DFT results

Calculations on C24H12Br2F8N6O2 in P-1 with r2SCAN+rVV10 yield a shortest C–Br distance of 1.87 Å.
With r2SCAN, we obtain for CuRh4Sc3 in R-3m a small-sphere absorption in water over the 400–700 nm range of 17 μm²/μm³ and a small-sphere absorption in water over the 700–1350 nm range of 4.7 μm²/μm³.